Calculated properties

Task: estimate the optB88-vdW//rev-vdW-DF2 result for the reaction Ru(C6H6)(chd)* → Ru(cyclo[CH2CHCHCHCHCH])(C6H6)* + H* on Ru(10-15) (chd: 1,3-cyclohexadiene) (remark: the same calculation in rev-vdW-DF2 missed its lab check; an adsorbate's ring lies on the surface, and has nearly left its metal; DFT didn't follow the whole path).
Answer: E_a from the adsorbed reactant 0.45 eV

Q: What does RPBE//rev-vdW-DF2 give for the dissociation of adsorbed CF2C(O)CC(CF3)O into adsorbed CF3C(O)CC(CF)O and F on Rh(100)?
A: The E_a from the adsorbed reactant is 0.41 eV.